Simulation summary

compound	symmetry	functional	remark	result
Al₂GeMgN₄	I-42m, #121	HSE06	-	frequency of the most intense IR-active phonon with the HSE06 hybrid functional 650 cm-1; IR intensity of the strongest mode (HSE06) 4198 km/mol per formula unit; volume-normalised total infrared band strength at the HSE06 level 87.37 km/mol per Å³; fraction of the total IR intensity in the strongest line (HSE06) 55 %; highest Γ-point phonon frequency without LO–TO splitting (HSE06) 751 cm-1
Ag₂MnSe₄Si	Pmn2₁, #31	HSE06	-	frequency of the most intense IR-active phonon with the HSE06 hybrid functional 395 cm-1; IR intensity of the strongest mode (HSE06) 344 km/mol per formula unit; volume-normalised total infrared band strength at the HSE06 level 7.70 km/mol per Å³; fraction of the total IR intensity in the strongest line (HSE06) 22 %; highest Γ-point phonon frequency without LO–TO splitting (HSE06) 432 cm-1
CrO₆Y₂	I-42m, #121	HSE06	with a line 88% as strong at 347 cm⁻¹	frequency of the most intense IR-active phonon with the HSE06 hybrid functional 903 cm-1
AgO₆TaW	R3, #146	HSE06	with a line 90% as strong at 201 cm⁻¹	frequency of the most intense IR-active phonon with the HSE06 hybrid functional 580 cm-1
Bi₂O₆Sr	P-31m, #162	HSE06	-	frequency of the most intense IR-active phonon with the HSE06 hybrid functional 456 cm-1; IR intensity of the strongest mode (HSE06) 2977 km/mol per formula unit; volume-normalised total infrared band strength at the HSE06 level 38.39 km/mol per Å³; fraction of the total IR intensity in the strongest line (HSE06) 54 %; highest Γ-point phonon frequency without LO–TO splitting (HSE06) 598 cm-1